Computed values

| compound | theory | shortest distance across the interface [Å] | interface dipole [eV] |
|---|---|---|---|
| I4/mmm Y2BiO2(001) on I-4 Cu2ZnSnSe4(100) | r2SCAN+rVV10 | 2.87 | -1.31 |